Within transition-state theory on PBEsol with r2SCAN+rVV10's prefactor, the Mo monomer at an A step (square microfacet) on Au(111) (remark: the same calculation in r2SCAN+rVV10 missed its lab check on barriers; the adatom is metastable, as it's lower once it enters or rearranges the surface) is found to have an intralayer hop rate per path on the terrace, 25 °C of 2.3e+10 s⁻¹ and an intralayer hop rate per path on the terrace, 100 °C of 5.3e+10 s⁻¹.
the In monomer at an A step (square microfacet) on Pd(111) was studied in transition-state theory on PBEsol (remark: the same calculation in r2SCAN+rVV10 missed its lab check on barriers; only a scale, as the barrier is under 3 kT), where its intralayer hop rate per path on the terrace, 100 °C equals 7.6e+10 s⁻¹, its intralayer hop rate per path on the terrace, 250 °C equals 1.8e+11 s⁻¹ and its intralayer hop rate per path on the terrace, 400 °C equals 2.8e+11 s⁻¹.
Within transition-state theory on RPBE with r2SCAN+rVV10's prefactor, a single Au adatom at a close-packed step of Ir(100) (remark: the same calculation in r2SCAN+rVV10 missed its lab check on barriers) is found to have an intralayer hop rate per path on the terrace, 25 °C of 42000 s⁻¹, an intralayer hop rate per path on the terrace, 100 °C of 1.4e+06 s⁻¹, an intralayer hop rate per path on the terrace, 250 °C of 8.1e+07 s⁻¹ and an intralayer hop rate per path on the terrace, 400 °C of 7.6e+08 s⁻¹.
Within transition-state theory on PBEsol with r2SCAN+rVV10's prefactor, a single Cr adatom at a close-packed step of W(110) (remark: the same calculation in r2SCAN+rVV10 missed its lab check on barriers; functionals disagree on its spin) is found to have an intralayer hop rate per path on the terrace, 25 °C of 990 s⁻¹, an intralayer hop rate per path on the terrace, 100 °C of 78000 s⁻¹, an intralayer hop rate per path on the terrace, 250 °C of 1.2e+07 s⁻¹ and an intralayer hop rate per path on the terrace, 400 °C of 1.8e+08 s⁻¹.
Within transition-state theory on RPBE with r2SCAN+rVV10's prefactor, the Ru monomer at an A step (square microfacet) on Os(0001) (remark: the same calculation in r2SCAN+rVV10 missed its lab check on barriers) is found to have an intralayer hop rate per path on the terrace, 25 °C of 12 s⁻¹, an intralayer hop rate per path on the terrace, 100 °C of 2400 s⁻¹, an intralayer hop rate per path on the terrace, 250 °C of 1.1e+06 s⁻¹ and an intralayer hop rate per path on the terrace, 400 °C of 3.1e+07 s⁻¹.